Calculated properties

* third intermediate in the aqueous cleavage of the Si-O bond of SiF3-OH by H3PO4, 3 further explicit waters, etchant at 1 mol/L, associative path; at this point: adduct: ωB97M-V/SMD//B3LYP-D4 Wiberg bond index of the Si–O bond to the leaving group 0.45, intrinsic atomic orbital partial charge on the central silicon atom 1.97 e, charge of the departing O atom in the intrinsic atomic orbital basis -0.69 e
* first transition state in the aqueous cleavage of the Si-O bond of Si(CH3)3-OSi(OH)3 (a cluster model of a silylated oxide or low-k film) by HF2⁻, 3 further explicit waters, etchant at 1 mol/L, associative path; at this point: Si-F forms and 2 H transfers: ωB97M-V/SMD//B3LYP-D4 Wiberg bond index of the Si–O bond to the leaving group 0.51, intrinsic atomic orbital partial charge on the central silicon atom 1.54 e, charge of the departing O atom in the intrinsic atomic orbital basis -1.03 e, Wiberg bond index (WBI) for the incipient Si–F bond 0.23
* the fourth transition state in the aqueous cleavage of the Si-O bond of Si(OH)2-O in the ring Si(OH)2O(Si(OH)2O)3 (a cluster model of SiO2) by HF2⁻, 3 further explicit waters, etchant at 1 mol/L, associative path; at this point: Si-O breaks: ωB97M-V/SMD//B3LYP-D4 Wiberg bond index of the Si–O bond to the leaving group 0.23, intrinsic atomic orbital partial charge on the central silicon atom 1.96 e, charge of the departing O atom in the intrinsic atomic orbital basis -0.88 e
* the first transition state in the aqueous cleavage of the Si-O bond of Si(OSiH3)2(OH)-OSiH3 (a cluster model of SiO2) by H3PO4, 3 further explicit waters, etchant at 1 mol/L, associative path; at this point: Si-O forms and 2 H transfers: ωB97M-V/SMD//B3LYP-D4 Wiberg bond index of the Si–O bond to the leaving group 0.46, intrinsic atomic orbital partial charge on the central silicon atom 1.87 e, charge of the departing O atom in the intrinsic atomic orbital basis -0.91 e, Wiberg bond index (WBI) for the incipient Si–O bond 0.43
* first intermediate in the aqueous cleavage of the Si-O bond of Si(CH3)(OH)2-OSiH3 (a cluster model of a low-k organosilicate) by HF with H3O⁺, 3 further explicit waters, etchant at 1 mol/L, its parts already together, associative path; at this point: adduct: ωB97M-V/SMD//B3LYP-D4 Wiberg bond index of the Si–O bond to the leaving group 0.70, intrinsic atomic orbital partial charge on the central silicon atom 1.83 e, charge of the departing O atom in the intrinsic atomic orbital basis -1.02 e, WBI of the newly formed Si–F bond 0.51
* intermediate in the aqueous cleavage of the Si-O bond of Si(OSiH3)2(SiH3)-OSiH3 (a cluster model of silicon's native oxide) by OH⁻, 3 further explicit waters, etchant at 1 mol/L, associative path; at this point: adduct: ωB97M-V/SMD//B3LYP-D4 Wiberg bond index of the Si–O bond to the leaving group 0.49, intrinsic atomic orbital partial charge on the central silicon atom 1.51 e, charge of the departing O atom in the intrinsic atomic orbital basis -1.01 e
* the first intermediate in the aqueous cleavage of the Si-O bond of SiF3-OH by OH⁻, 3 further explicit waters, etchant at 1 mol/L, associative path; at this point: adduct: ωB97M-V/SMD//B3LYP-D4 Wiberg bond index of the Si–O bond to the leaving group 0.69, intrinsic atomic orbital partial charge on the central silicon atom 2.00 e, charge of the departing O atom in the intrinsic atomic orbital basis -0.89 e
* second transition state for cleavage of the Si–O bond in the SiO₂ cluster model Si(OH)₃-OSiH₃ by HF₂⁻ in water, no further explicit waters, etchant at 1 mol/L, associative path; at this point: Si-O breaks and H transfer: ωB97M-V/SMD//B3LYP-D4 Wiberg bond index of the Si–O bond to the leaving group 0.27, intrinsic atomic orbital partial charge on the central silicon atom 1.94 e, charge of the departing O atom in the intrinsic atomic orbital basis -0.95 e
* second transition state in the aqueous cleavage of the Si-O bond of Si(OH)-O at a corner of the cube Si8O12, whose other corners bear H (a cluster model of SiO2) by HF2⁻, 3 further explicit waters, etchant at 1 mol/L, associative path; at this point: Si-O breaks and H transfer: ωB97M-V/SMD//B3LYP-D4 Wiberg bond index of the Si–O bond to the leaving group 0.33, intrinsic atomic orbital partial charge on the central silicon atom 1.93 e, charge of the departing O atom in the intrinsic atomic orbital basis -0.91 e
* third transition state in the aqueous cleavage of the Si-O bond of Si(OSi(OH)3)2(OH)-OSi(OH)3 (a cluster model of SiO2) by acid hydrolysis with H3O⁺, 3 further explicit waters, etchant at 1 mol/L, associative path; at this point: Si-O breaks and H transfer: ωB97M-V/SMD//B3LYP-D4 Wiberg bond index of the Si–O bond to the leaving group 0.20, intrinsic atomic orbital partial charge on the central silicon atom 1.93 e, charge of the departing O atom in the intrinsic atomic orbital basis -0.88 e
* the third transition state in the aqueous cleavage of the Si-O bond of Si(OSiH3)F2-OSiH3 (a cluster model of SiO2) by HCl, 3 further explicit waters, etchant at 1 mol/L, its parts already together, associative path; at this point: Si-O breaks: ωB97M-V/SMD//B3LYP-D4 Wiberg bond index of the Si–O bond to the leaving group 0.10, intrinsic atomic orbital partial charge on the central silicon atom 1.83 e, charge of the departing O atom in the intrinsic atomic orbital basis -0.88 e
* second transition state in the aqueous cleavage of the Si-O bond of Si(OH)3-OB(OH)2 (a cluster model of borosilicate glass) by water, 3 further explicit waters, in pure water, associative path; at this point: 2 H transfers: ωB97M-V/SMD//B3LYP-D4 Wiberg bond index of the Si–O bond to the leaving group 0.53, intrinsic atomic orbital partial charge on the central silicon atom 1.88 e, charge of the departing O atom in the intrinsic atomic orbital basis -0.89 e